Computed values

formula, space group, system, functional, remark, result, experiment
CaSc2Te4, P2/m, -, Boltzmann equation in r²SCAN+rVV10, -, "share of the lattice thermal conductivity that is tunnelling between modes at 300 K by the Boltzmann equation in r2SCAN 3.06 %; ratio of the best direction's lattice thermal conductivity to the worst's at 300 K by the Boltzmann equation in r2SCAN 2.09; lattice thermal conductivity in its worst direction at 300 K by the Boltzmann equation in r2SCAN 2.77 W/(m K); mean width of the phonons, as a share of their frequency, at 300 K by the Boltzmann equation in r2SCAN 1.61 %; mean lattice thermal conductivity at 300 K by the Boltzmann equation in r2SCAN 4.46 W/(m K)", -
Y3AlS6, Cmc21, "temperature: 300, mass of: S, mass: 16.0", "Boltzmann equation in r²SCAN, with S's mass set to 16", -, "share of the lattice thermal conductivity that is tunnelling between modes at 300 K by the Boltzmann equation in r2SCAN, with one element's mass changed 5.25 %; share of the heat-carrying phonons' scattering that is by four-phonon collisions at 300 K by the Boltzmann equation in r2SCAN, with one element's mass changed 4.9 %; free path beyond which half of the heat is carried at 300 K by the Boltzmann equation in r2SCAN, with one element's mass changed 74.4 nm; lattice thermal conductivity along a at 300 K by the Boltzmann equation in r2SCAN, with one element's mass changed 5.06 W/(m K); lattice thermal conductivity along b at 300 K by the Boltzmann equation in r2SCAN, with one element's mass changed 3.48 W/(m K); lattice thermal conductivity along c at 300 K by the Boltzmann equation in r2SCAN, with one element's mass changed 5.22 W/(m K)", -
ZrCuGe, Pnma, -, DFT (r2SCAN), -, bulk modulus 146 GPa, -
Bi2SnS4, R-3m, -, hybrid DFT (HSE06), -, calculated band gap 1.01 eV, Bi2SnS4 (hexagonal): band gap 0.54 eV
Sc5O5N, Cm, -, DFT (r2SCAN), -, bulk modulus 166 GPa, -
(0 1 0) ErMoO4Br surface, P-1, -, DFT (r2SCAN), 4f levels left out, ionization energy 6.75 eV, -
BiHgO3, R3, -, hybrid DFT (HSE06), -, calculated band gap 1.57 eV, -
ZnCN2, I-42d, -, perturbation theory (r²SCAN), -, "electronic permittivity, as AMSET was given it 3.5", -
LiCaCl3, Cmc21, -, HSE06+D3, -, formation energy -2.42 eV/atom, -
manganese metasilicate clinopyroxene, -, -, Boltzmann equation in r²SCAN+U, -, "share of the lattice thermal conductivity that is tunnelling between modes at 300 K by the Boltzmann equation in r2SCAN+U 18.00 %; mean width of the phonons, as a share of their frequency, in r2SCAN+U at 300 K 2.4 %", -
scheelite-type SrMoO4, I41/a, -, first-order quasi-harmonic phonons in HSE06 (with r²SCAN's k-mesh correction), -, "share of the positive part of the expansion at 300 K that modes with a negative Grüneisen parameter cancel, by HSE06 0.00 %; thermal expansion along a at 300 K by HSE06 10.7 10⁻⁶/K; thermal expansion along b at 300 K by HSE06 10.7 10⁻⁶/K; thermal expansion along c at 300 K by HSE06 21.1 10⁻⁶/K; lowest thermal expansion in any direction at 300 K by HSE06 10.7 10⁻⁶/K; highest thermal expansion in any direction at 300 K by HSE06 21.1 10⁻⁶/K", "linear thermal expansion coefficient 6.9 10⁻⁶/K (scheelite, in the basal plane, 303 K, X-ray powder diffraction), linear thermal expansion coefficient 17.03 10⁻⁶/K (scheelite, along c, 303 K, X-ray powder diffraction)"
PuGe3, Pm-3m, -, DFT (r2SCAN), -, largest atomic moment 4.86 μB; magnetisation 0.00 T; size of the spin polarisation at Fermi level 0.00 %; lead of parallel spins over the best other order -123 meV per magnetic atom, -
ordered InSb0.25P0.75, P-43m, -, r²SCAN+rVV10, -, volume 27.6 Å³/atom, -
CsIOF4, Pnma, -, DD-r²SCANH with spin-orbit coupling, -, calculated band gap 9.15 eV, -
(1 0 0) Ca3Ti2O7 surface, Cmc21, -, r²SCAN+rVV10, -, surface energy 1.08 J/m2, -
Mg6TiO8, Fm-3m, -, DFT (r2SCAN), -, formation energy -3.03 eV/atom, -